HSE12 predicts that Al2BAs3 (Imm2, No. 44) has a theoretical smallest direct gap of 2.030 eV.

DFT (LDA) predicts that Sb_Te (next to 1 Ag and 3 Ga) in AgGaTe2 (R3m, No. 160) (1 in every 14 substituted) has a density of states within about 0.4 eV of the Fermi level of 0.225 states/eV per atom.

DFT-PBEsol predicts that vanadium on the molybdenum site (site 3 of 3) in a sheet of W2Mo3S2Se8 (1 in every 6 substituted) (remark: doubtful) has a net spin moment of the cell of 0.325 μB and a largest spin moment on one atom of 0.101 μB.

GAM gives FeCo4Ni3 (11-20) (R3m, No. 160) (3.7 Å slab) (remark: doubtful: it includes the strain energy of another functional's geometry) a surface energy of 2.49 J/m².